Simulation summary

Within PBEsol, a neutral vacancy on the nitrogen sublattice (V_N) (next to 4 Hf and 2 Sc) in cubic Hf₃N₄Sc (No. 221) (32-atom host supercell, chemical potentials taken from the elemental phases) is found to have a formation energy of 3.97 eV.
A neutral antimony-on-platinum antisite defect (Sb_Pt) in rhombohedral Ca₂Pt₃Sb (No. 166) (24-atom host supercell, chemical potentials taken from the elemental phases) was studied in PET-OMat-S (machine-learned potential), where its formation energy equals 1.56 eV.
The neutral iridium self-interstitial (Irᵢ) in tetragonal BaIn₂IrPd (No. 129) (30-atom host supercell, chemical potentials taken from the elemental phases) was studied in rev-vdW-DF2 (remark: doubtful: it includes the strain energy of another functional's geometry), where its formation energy equals 1.47 eV.
A neutral Ti vacancy (site 2 of 4) in Ti9VSi6 (P312) (32-atom cell, from the pure elements) was studied in r2SCAN, where its formation energy equals 2.78 eV.
Within LDA, a neutral vacancy on the indium sublattice (V_In) (8-fold site) in rhombohedral Ag₇In₆ (No. 166) (Ag-rich limit, 26-atom supercell) (remark: doubtful: it includes the strain energy of another functional's geometry) is found to have a formation energy of 1.05 eV.
Within MACE-MPA-0 (machine-learned potential), a neutral Al vacancy (next to 8 Al, 2 Mo, 1 Ta and 1 Ti) in TiTaMo2Al8 (Imm2) (36-atom cell, from the pure elements) is found to have a formation energy of 1.35 eV.
A neutral Al vacancy (site 1 of 4) in NbMoAg2Al4 (Pmm2) (32-atom cell, from the pure elements) was studied in HSE06 (remark: doubtful: it includes the strain energy of another functional's geometry), where its formation energy equals 3.02 eV.
A neutral copper-on-gallium antisite defect (Cu_Ga) (5-fold site) in tetragonal Ca₂Cu₄Ga₃Zn (No. 115) (30-atom host supercell, chemical potentials taken from the elemental phases) was studied in PET-OMAD-S (machine-learned potential), where its formation energy equals 1.02 eV.
A neutral zinc-on-gold antisite defect (Zn_Au) (site 5 of 5) in tetragonal AgAu₁₂Zn₃ (No. 123) (32-atom host supercell, chemical potentials taken from the elemental phases) was studied in LDA (remark: doubtful: it includes the strain energy of another functional's geometry), where its formation energy equals 0.09 eV.
A neutral vacancy on the tin sublattice (V_Sn) in hexagonal Sb₃Sc₁₀Sn₃ (No. 189) (32-atom host supercell, chemical potentials taken from the elemental phases) was studied in PBEsol, where its formation energy equals 3.59 eV.
A neutral zirconium-on-bismuth antisite defect (Zr_Bi) in hexagonal AlBi₂Hf₃Zr₃ (No. 189) (27-atom host supercell, chemical potentials taken from the elemental phases) was studied in MACE-MPA-0 (machine-learned potential), where its formation energy equals 2.02 eV.
A neutral In-on-Pt antisite (next to 1 Hf, 3 In, 4 Pt and 3 Sc) in ScHfPt4In2 (P-6m2) (32-atom cell, from the pure elements) was studied in r2SCAN, where its formation energy equals 1.07 eV.
Within PBEsol, a neutral vacancy on the tantalum sublattice (V_Ta) (site 2 of 5) in monoclinic C₈HfTa₇ (No. 10) (32-atom host supercell, chemical potentials taken from the elemental phases) is found to have a formation energy of 4.67 eV.
Within MACE-MPA-0 (machine-learned potential), a neutral vacancy on the gold sublattice (V_Au) in rhombohedral AuBi₂Pt (No. 166) (28-atom host supercell, chemical potentials taken from the elemental phases) is found to have a formation energy of -0.27 eV.
Within PBEsol, a neutral vacancy on the zirconium sublattice (V_Zr) (site 1 of 2) in rhombohedral GaNZr₂ (No. 160) (28-atom host supercell, chemical potentials taken from the elemental phases) is found to have a formation energy of 3.75 eV.
Within HSE06, a neutral Te vacancy (site 5 of 5) in Sn2Ge4SeTe5 (P1) (24-atom cell, from the pure elements) (remark: doubtful: it includes the strain energy of another functional's geometry) is found to have a formation energy of 1.15 eV.